DFT (r2SCAN) gives the (10-1) face of monoclinic NaSrCaInO4 (space group P2/c, monoclinic) a surface energy per unit area of 0.72 J m-2.
DFT (r2SCAN) predicts that the (113) face of tetragonal Ti2Fe4AlSb (space group P4/mmm, tetragonal) (spin-restricted) has a surface energy per unit area of 2.76 J m-2.
r2SCAN+rVV10 predicts that the (30-32) surface of PdXe35 (space group P-6m2) (remark: perhaps lowered by a distortion) has a surface energy per unit area of 0.04 J m-2.
DFT-PBEsol gives the (20-21) surface of ScNbN2 (space group P63/mmc) a surface energy per unit area of 2.61 J m-2.